DFT results

[r2SCAN meta-GGA] TaScSi2O8 in I-4m2: maximum longitudinal piezoelectric coefficient e_33* = 0.50 C/m², piezoelectric coefficient d_33 maximized over crystal orientation = 2.0 pC/N, maximum shear piezoelectric coefficient d = 4.2 pC/N, magnitude of the hydrostatic piezoelectric coefficient d_h = 0.0 pC/N, largest longitudinal piezoelectric voltage constant = 16.6 mV m/N, (k_t²)_max = 0.5 %
[r2SCAN+rVV10 and r2SCAN] W2SeS3 in Pm: maximum longitudinal piezoelectric coefficient e_33* = 0.35 C/m², piezoelectric coefficient d_33 maximized over crystal orientation = 2.1 pC/N, maximum shear piezoelectric coefficient d = 4.0 pC/N, magnitude of the hydrostatic piezoelectric coefficient d_h = 1.2 pC/N, largest longitudinal piezoelectric voltage constant = 22.5 mV m/N, (k_t²)_max = 0.4 %
[r2SCAN meta-GGA] Al4CdP4Se in R3m: maximum longitudinal piezoelectric coefficient e_33* = 0.13 C/m², piezoelectric coefficient d_33 maximized over crystal orientation = 1.0 pC/N, maximum shear piezoelectric coefficient d = 1.3 pC/N, magnitude of the hydrostatic piezoelectric coefficient d_h = 0.2 pC/N, largest longitudinal piezoelectric voltage constant = 11.1 mV m/N, (k_t²)_max = 0.1 %
[r2SCAN and HSE06] Ag3F4 in I-42d: maximum longitudinal piezoelectric coefficient e_33* = 0.11 C/m², piezoelectric coefficient d_33 maximized over crystal orientation = 6.6 pC/N, maximum shear piezoelectric coefficient d = 13.9 pC/N, magnitude of the hydrostatic piezoelectric coefficient d_h = 0.0 pC/N, largest longitudinal piezoelectric voltage constant = 60.8 mV m/N, (k_t²)_max = 0.1 %
[r2SCAN meta-GGA] HgCu2SiTeS3 in Cm: maximum longitudinal piezoelectric coefficient e_33* = 0.57 C/m², piezoelectric coefficient d_33 maximized over crystal orientation = 8.7 pC/N, maximum shear piezoelectric coefficient d = 23.8 pC/N, magnitude of the hydrostatic piezoelectric coefficient d_h = 2.4 pC/N, largest longitudinal piezoelectric voltage constant = 53.6 mV m/N, (k_t²)_max = 1.9 %
[r2SCAN+rVV10 and r2SCAN] MgHg2Te3 in Cc: maximum longitudinal piezoelectric coefficient e_33* = 0.12 C/m², piezoelectric coefficient d_33 maximized over crystal orientation = 3.3 pC/N, maximum shear piezoelectric coefficient d = 7.2 pC/N, magnitude of the hydrostatic piezoelectric coefficient d_h = 0.2 pC/N, largest longitudinal piezoelectric voltage constant = 24.3 mV m/N, (k_t²)_max = 0.2 %
[r2SCAN+U and HSE06] NdFe3(BO3)4 in R32: maximum longitudinal piezoelectric coefficient e_33* = 1.03 C/m², piezoelectric coefficient d_33 maximized over crystal orientation = 11.6 pC/N, maximum shear piezoelectric coefficient d = 26.7 pC/N, magnitude of the hydrostatic piezoelectric coefficient d_h = 0.0 pC/N, largest longitudinal piezoelectric voltage constant = 77.5 mV m/N, (k_t²)_max = 2.6 %
[r2SCAN+U and HSE06] CrK3O4 in Fmm2: maximum longitudinal piezoelectric coefficient e_33* = 0.45 C/m², piezoelectric coefficient d_33 maximized over crystal orientation = 9.4 pC/N, maximum shear piezoelectric coefficient d = 18.2 pC/N, magnitude of the hydrostatic piezoelectric coefficient d_h = 11.8 pC/N, largest longitudinal piezoelectric voltage constant = 132 mV m/N, (k_t²)_max = 5.4 %
[r2SCAN meta-GGA] Ga2ZnGeN4 in I-42m: maximum longitudinal piezoelectric coefficient e_33* = 0.43 C/m², piezoelectric coefficient d_33 maximized over crystal orientation = 1.4 pC/N, maximum shear piezoelectric coefficient d = 2.4 pC/N, magnitude of the hydrostatic piezoelectric coefficient d_h = 0.0 pC/N, largest longitudinal piezoelectric voltage constant = 15.5 mV m/N, (k_t²)_max = 0.5 %
[r2SCAN+U and PBEsol+U] CrBeCe3S7 in P6_3: maximum longitudinal piezoelectric coefficient e_33* = 1.21 C/m², piezoelectric coefficient d_33 maximized over crystal orientation = 19.4 pC/N, maximum shear piezoelectric coefficient d = 20.0 pC/N, magnitude of the hydrostatic piezoelectric coefficient d_h = 8.8 pC/N, largest longitudinal piezoelectric voltage constant = 101 mV m/N, (k_t²)_max = 9.3 %
[r2SCAN+U] CoAsO4 in I41md: maximum longitudinal piezoelectric coefficient e_33* = 0.29 C/m², piezoelectric coefficient d_33 maximized over crystal orientation = 0.8 pC/N, maximum shear piezoelectric coefficient d = 2.2 pC/N, magnitude of the hydrostatic piezoelectric coefficient d_h = 0.1 pC/N, largest longitudinal piezoelectric voltage constant = 7.1 mV m/N, (k_t²)_max = 0.2 %
[r2SCAN meta-GGA] CdCu2SiSe3S in Cm: maximum longitudinal piezoelectric coefficient e_33* = 0.25 C/m², piezoelectric coefficient d_33 maximized over crystal orientation = 3.2 pC/N, maximum shear piezoelectric coefficient d = 6.6 pC/N, magnitude of the hydrostatic piezoelectric coefficient d_h = 0.9 pC/N, largest longitudinal piezoelectric voltage constant = 33.2 mV m/N, (k_t²)_max = 0.6 %
[r2SCAN meta-GGA] Al4Sr9Ba3O16F4 in P422: maximum longitudinal piezoelectric coefficient e_33* = 0.00 C/m², piezoelectric coefficient d_33 maximized over crystal orientation = 0.0 pC/N, maximum shear piezoelectric coefficient d = 0.9 pC/N, magnitude of the hydrostatic piezoelectric coefficient d_h = 0.0 pC/N, largest longitudinal piezoelectric voltage constant = 0.0 mV m/N, (k_t²)_max = 0.0 %
[r2SCAN meta-GGA] RhSbSe in P2_13: maximum longitudinal piezoelectric coefficient e_33* = 0.17 C/m², piezoelectric coefficient d_33 maximized over crystal orientation = 1.3 pC/N, maximum shear piezoelectric coefficient d = 2.3 pC/N, magnitude of the hydrostatic piezoelectric coefficient d_h = 0.0 pC/N, largest longitudinal piezoelectric voltage constant = 5.9 mV m/N, (k_t²)_max = 0.1 %
[r2SCAN+rVV10 and r2SCAN] Te2SO7 in Pmn2_1: maximum longitudinal piezoelectric coefficient e_33* = 0.95 C/m², piezoelectric coefficient d_33 maximized over crystal orientation = 14.8 pC/N, maximum shear piezoelectric coefficient d = 8.6 pC/N, magnitude of the hydrostatic piezoelectric coefficient d_h = 20.6 pC/N, largest longitudinal piezoelectric voltage constant = 104 mV m/N, (k_t²)_max = 11.3 %
[r2SCAN meta-GGA] KCaCO3F in P-6m2: maximum longitudinal piezoelectric coefficient e_33* = 0.27 C/m², piezoelectric coefficient d_33 maximized over crystal orientation = 3.7 pC/N, maximum shear piezoelectric coefficient d = 7.4 pC/N, magnitude of the hydrostatic piezoelectric coefficient d_h = 0.0 pC/N, largest longitudinal piezoelectric voltage constant = 46.2 mV m/N, (k_t²)_max = 0.8 %
[r2SCAN meta-GGA] Ga3Na4Ge3O12I in P-43n: maximum longitudinal piezoelectric coefficient e_33* = 0.27 C/m², piezoelectric coefficient d_33 maximized over crystal orientation = 5.1 pC/N, maximum shear piezoelectric coefficient d = 8.9 pC/N, magnitude of the hydrostatic piezoelectric coefficient d_h = 0.0 pC/N, largest longitudinal piezoelectric voltage constant = 93.2 mV m/N, (k_t²)_max = 1.4 %
[r2SCAN meta-GGA] hexagonal K2SiF6 in P63mc: maximum longitudinal piezoelectric coefficient e_33* = 0.04 C/m², piezoelectric coefficient d_33 maximized over crystal orientation = 0.6 pC/N, maximum shear piezoelectric coefficient d = 1.6 pC/N, magnitude of the hydrostatic piezoelectric coefficient d_h = 1.9 pC/N, largest longitudinal piezoelectric voltage constant = 12.3 mV m/N, (k_t²)_max = 0.1 %